ATO-type SiO2 at 313 K and 3.4 bar (CF4 alone) was studied in PBE-D4, where its intracrystalline diffusion barrier equals 1.04 RT.